Computed values

Crystal & Space group & Theory & Remark & Energy relative to the composition-weighted average of CaAgP and CaAgAs in their P-62m forms [meV atom⁻¹] \\
\hline
Ca₃Ag₃AsP₂ & P-62c, No. 190 & LDA & doubtful: it includes the strain energy of another functional's geometry & 2.962 \\